According to HSE06, an Al-on-Zr substitution complexed with an O monovacancy in m-zirconia (charge 0, spin 1/2, on the O site with 3 Zr at a mean 2.09 Å, about C1 symmetry, nucleus: O with 1 Al at 1.85 Å and 2 Zr at 2.05 to 2.17 Å, 4.1 Å from the atom with the most spin) has an integrated p spin density inside the atomic PAW sphere of 0.005 electrons.
At the HSE06 level, a Ca-on-Al substitution complexed with a N monovacancy in 2H-aluminum nitride (charge +1, spin 1/2, about Cs symmetry, nucleus: N with 4 Al at 1.85 to 1.91 Å, 1.85 Å from the atom with the most spin, mean of 2 alike) shows an integrated p spin density inside the atomic PAW sphere of 0.024 electrons.
According to HSE06, a C-on-Al substitution complexed with a Zn-on-Al substitution in α-alumina (charge +2, spin 1, about C1 symmetry, nucleus: O with 2 Al at 1.86 to 1.90 Å and 1 Zn at 1.96 Å, with the most spin) has an integrated p spin density inside the atomic PAW sphere of 0.648 electrons.
According to HSE06, a Lu-on-Hf substitution complexed with a Ta-on-Hf substitution in monoclinic hafnium oxide [P21/c] (charge +1, spin 1/2, about C1 symmetry, nucleus: O with 3 Hf at 2.03 to 2.16 Å, 2.74 Å from the atom with the most spin) has an integrated p spin density inside the atomic PAW sphere of 0.055 electrons.